Computed values

| Compound | Symmetry | Theory | Remark | Result |
|---|---|---|---|---|
| In2GaBr3 | Immm | r²SCAN+rVV10 shifted to the HSE06 gap | - | computed onset above band gap 0.11 eV; onset of direct absorption at 10 per μm 2.77 eV; direct absorption at 589 nm 4.7 per μm; efficiency of an ideal solar cell 0.5 μm thick by direct absorption 26.8 % |
| C6H3ClN2O5 | P2_1 | r²SCAN+rVV10 shifted to the HSE06 gap | - | computed onset above band gap 0.11 eV; onset of direct absorption at 10 per μm 2.87 eV; direct absorption at 589 nm 0.00 per μm; efficiency of an ideal solar cell 0.5 μm thick by direct absorption 8.6 % |
| Cd3AsCl3 | Pnma | r²SCAN+rVV10 shifted to the HSE06 gap | - | computed onset above band gap 0.24 eV; onset of direct absorption at 10 per μm 3.62 eV; direct absorption at 589 nm 0.00 per μm; efficiency of an ideal solar cell 0.5 μm thick by direct absorption 7.8 % |
| BaSn3S4 | Pm | r²SCAN+rVV10 shifted to the HSE06 gap | - | computed onset above band gap 0.02 eV; onset of direct absorption at 10 per μm 2.14 eV; direct absorption at 589 nm 8.5 per μm; efficiency of an ideal solar cell 0.5 μm thick by direct absorption 31.1 % |
| CoMnCrO4 | P4_122 | r²SCAN+U shifted to the HSE06 gap | - | computed onset above band gap 0.48 eV; onset of direct absorption at 10 per μm 3.29 eV; direct absorption at 589 nm 0.58 per μm; efficiency of an ideal solar cell 0.5 μm thick by direct absorption 15.9 % |
| K2PbGeBr6 | R3 | r²SCAN shifted to the HSE06 gap + SOC | - | computed onset above band gap 0.10 eV; onset of direct absorption at 10 per μm 2.69 eV; direct absorption at 589 nm 2.5 per μm; efficiency of an ideal solar cell 0.5 μm thick by direct absorption 25.1 % |
| KAgAuBr6 | P1 | r²SCAN+rVV10 shifted to the HSE06 gap | - | computed onset above band gap 0.45 eV; onset of direct absorption at 10 per μm 1.60 eV; efficiency of an ideal solar cell 0.5 μm thick by direct absorption 19.9 % |
| YNpGe2O8 | I-4m2 | r²SCAN shifted to the HSE06 gap | - | computed onset above band gap 0.24 eV; onset of direct absorption at 10 per μm 3.87 eV; direct absorption at 589 nm 0.00 per μm; efficiency of an ideal solar cell 0.5 μm thick by direct absorption 8.2 % |
| CsIrHF6 | P1 | r²SCAN shifted to the HSE06 gap | - | computed onset above band gap 0.01 eV; onset of direct absorption at 10 per μm 5.16 eV; direct absorption at 589 nm 0.00 per μm; efficiency of an ideal solar cell 0.5 μm thick by direct absorption 5.9 % |
| NaCr2Cl6 | C2/m | r²SCAN+U shifted to the HSE06 gap | - | computed onset above band gap 0.14 eV; onset of direct absorption at 10 per μm 0.57 eV; direct absorption at 589 nm 0.00 per μm; efficiency of an ideal solar cell 0.5 μm thick by direct absorption 3.7 % |
| CuTaSe3 | Pnma | r²SCAN shifted to the HSE06 gap | - | computed onset above band gap 0.09 eV; onset of direct absorption at 10 per μm 1.10 eV; direct absorption at 589 nm 21 per μm; efficiency of an ideal solar cell 0.5 μm thick by direct absorption 23.1 % |
| CuGaGeTe4 | I-4 | r²SCAN shifted to the HSE06 gap + SOC | - | computed onset above band gap 0.55 eV; onset of direct absorption at 10 per μm 1.62 eV; direct absorption at 589 nm 30 per μm; efficiency of an ideal solar cell 0.5 μm thick by direct absorption 11.9 % |
| Mo2TeSe3 | P-6m2 | r²SCAN+rVV10 shifted to the HSE06 gap | - | computed onset above band gap 0.56 eV; onset of direct absorption at 10 per μm 1.73 eV; direct absorption at 589 nm 24 per μm; efficiency of an ideal solar cell 0.5 μm thick by direct absorption 17.6 % |
| Li4FeSnO6 | C2 | r²SCAN+U shifted to the HSE06 gap | - | computed onset above band gap 0.22 eV; onset of direct absorption at 10 per μm 1.88 eV; direct absorption at 589 nm 0.81 per μm; efficiency of an ideal solar cell 0.5 μm thick by direct absorption 15.0 % |
| KHg2RuBr8 | P-1 | r²SCAN+rVV10 shifted to the HSE06 gap | - | computed onset above band gap 0.08 eV; onset of direct absorption at 10 per μm 3.32 eV; direct absorption at 589 nm 1.8 per μm; efficiency of an ideal solar cell 0.5 μm thick by direct absorption 15.0 % |
| Y2SnI2 | P-3m1 | r²SCAN+rVV10 shifted to the HSE06 gap | - | computed onset above band gap 0.59 eV; onset of direct absorption at 10 per μm 0.91 eV; direct absorption at 589 nm 20 per μm; efficiency of an ideal solar cell 0.5 μm thick by direct absorption 1.9 % |
| SrAgBiS3 | P2_1/m | r²SCAN+rVV10 shifted to the HSE06 gap | - | computed onset above band gap 0.60 eV; onset of direct absorption at 10 per μm 3.13 eV; direct absorption at 589 nm 0.32 per μm; efficiency of an ideal solar cell 0.5 μm thick by direct absorption 11.8 % |
| Er2Ti2O5S2 | I4/mmm | r²SCAN shifted to the HSE06 gap | 4f levels left out | computed onset above band gap 0.92 eV; onset of direct absorption at 10 per μm 3.50 eV; direct absorption at 589 nm 0.053 per μm; efficiency of an ideal solar cell 0.5 μm thick by direct absorption 6.7 % |
| CdIn4As4S | R3m | r²SCAN+rVV10 shifted to the HSE06 gap | - | computed onset above band gap 0.06 eV; onset of direct absorption at 10 per μm 2.19 eV; direct absorption at 589 nm 8.8 per μm; efficiency of an ideal solar cell 0.5 μm thick by direct absorption 12.5 % |
| NdTeF | P4/nmm | r²SCAN shifted to the HSE06 gap | 4f levels left out | computed onset above band gap 0.27 eV; onset of direct absorption at 10 per μm 2.79 eV; direct absorption at 589 nm 3.1 per μm; efficiency of an ideal solar cell 0.5 μm thick by direct absorption 25.4 % |
| C20H10Cl2N2 | C2/c | r²SCAN+rVV10 shifted to the HSE06 gap | - | computed onset above band gap 0.05 eV; onset of direct absorption at 10 per μm 2.88 eV; direct absorption at 589 nm 0.00 per μm; efficiency of an ideal solar cell 0.5 μm thick by direct absorption 12.1 % |
| AgVP2Se6 | P1 | r²SCAN+rVV10 shifted to the HSE06 gap | - | computed onset above band gap 0.04 eV; onset of direct absorption at 10 per μm 2.83 eV; direct absorption at 589 nm 4.5 per μm; efficiency of an ideal solar cell 0.5 μm thick by direct absorption 29.7 % |
| Ca2ScGaTe5 | Cmc21 | r²SCAN+rVV10 shifted to the HSE06 gap | - | computed onset above band gap 0.12 eV; onset of direct absorption at 10 per μm 2.49 eV; direct absorption at 589 nm 7.0 per μm; efficiency of an ideal solar cell 0.5 μm thick by direct absorption 28.4 % |
| Li2ScSbSe4 | P2/m | r²SCAN shifted to the HSE06 gap | - | computed onset above band gap 0.45 eV; onset of direct absorption at 10 per μm 2.44 eV; direct absorption at 589 nm 0.25 per μm; efficiency of an ideal solar cell 0.5 μm thick by direct absorption 15.2 % |